{"compound": "gaseous PtCpMe3⁻", "system": "doublet, rearranged, anion of: (cyclopentadienyl)trimethylplatinum", "method": "ωB97X-D3(BJ)", "shortest Pt–C distance [Å]": 2.062}